First-principles data

sulvanite copper niobium sulfide (P-43m, cubic), at the r²SCAN equilibrium geometry
functional: CAM-B3LYP
calculated Eg: 5.41 eV

K2Sn2S5 (C2/c)
functional: HSE06+D3
calculated Eg: 2.54 eV
observed: band gap = 2.36 eV (monoclinic)

Zn2MoO4(SeO3) (P21), on the r2SCAN structure
functional: DD-RSH-CAM with spin-orbit coupling
calculated Eg: 6.91 eV

kyawthuite (bismuth antimonate)
functional: HSEsol
calculated Eg: 4.42 eV